[r²SCAN] rhenium (P63/mmc), in tension along [10-10], other stresses relaxed (remark: in r2SCAN the structure is unstable, or nearly so, even before it's strained): bond length d of the most stretched Re–Re pair at a tensile strain of 0% = 2.756 angstrom, bond length d of the most stretched Re–Re pair at a tensile strain of 1% = 2.775 angstrom, bond length d of the most stretched Re–Re pair at a tensile strain of 2.5% = 2.802 angstrom, bond length d of the most stretched Re–Re pair at a tensile strain of 5% = 2.850 angstrom, bond length d of the most stretched Re–Re pair at a tensile strain of 7.5% = 2.899 angstrom, bond length d of the most stretched Re–Re pair at a tensile strain of 10% = 2.949 angstrom